{"compound": "alpha-CsCl (110) surface", "space_group": "Pm-3m", "system": "11.2 Å film", "method": "RPBE", "remark": "doubtful: it includes the strain energy of another functional's geometry", "surface energy [J/m2]": 0.07}